Calculated properties

With HSE06, we obtain for Fe4PdNi7 (No. 65) (remark: doubtful: it includes the strain energy of another functional's geometry) a ΔH_mix relative to Fe5Ni7 (Cmmm) and Pd5Ni7 (Cmmm) of -14.23 meV/atom.